Simulation summary

[r²SCAN] LaScSb in P4/nmm: magnetic transition temperature (MFA) = 118 K, Weiss temperature = 118 K, bandwidth of the spin-wave dispersion = 212 meV
[r²SCAN] SrAg2ZnGa in Imm2: electric field gradient (EFG) V_zz at strontium nuclei = -1.17 ×10²¹ V/m², asymmetry parameter η of the Sr EFG tensor = 0.70, abs(C_Q) for Sr = 8.62 MHz, highest NQR transition frequency for Sr = 1.38 MHz, electric field gradient (EFG) V_zz at zinc nuclei = 1.88 ×10²¹ V/m², asymmetry parameter η of the Zn EFG tensor = 0.24